When LuNiP2 (P4/nmm) is calculated with HISS, the volume is 15.4 Å3/atom.
When rhombohedral Mn2Ti3AlS8 (R-3m, rhombohedral) is calculated with PET-OMat-S (machine-learned potential) (remark: without LO-TO splitting), the top zone-centre optical mode is 375 cm^-1.